First-principles data

Pd2AgSn (space group Fm-3m), (110) surface, 6.8 Å film by DFT (LDA) => workfunction 4.99 eV
BiRhBr₆ (space group C2), nanosheet, 2L by TM => electron affinity (EA) 4.72 eV
wolframite-type magnesium molybdate, (0 0 1) surface plane, 4.9 Å thick by DFT-HSE06 => electron affinity (EA) 3.43 eV
Ga2Al6N5P3 (space group Cm), Sn substituting for P (site 1 of 3), 1 in 9 by DFT-r2SCAN => a 5.821 Å, b 3.361 Å, lattice parameter c 23.09 Å, average bond length at the dopant site (4 nearest neighbors) 2.474 Å, ΔV/V (per-atom volumes) 1.242 %
Mg₂Sc₂Pt₃ (space group R3̄m) by SevenNet-0 (machine-learned potential) => B0 94 GPa
CdHg₃S₂Te₂ (space group R3m), (112̄0) surface plane, 10.9 Å thick by DFT (LDA) (remark: doubtful: it includes the strain energy of another functional's geometry) => E_surf 0.23 J/m2
Mg3La4Y (space group P4/mmm), (110) surface, 13.6 Å film by MGGAC => mean density of states in a window of roughly ±0.2 eV centred on EF 1.173 states/eV per atom
zinc diarsenide (ZnAs₂) (space group P2₁/c), Ni_Zn defect (site 1 of 2), sublattice concentration 1/8 by DFT-r2SCAN => a 9.322 Å, b 7.708 Å, lattice parameter c 7.784 Å, average bond length at the dopant site (4 nearest neighbors) 2.304 Å, ΔV/V (per-atom volumes) -1.988 %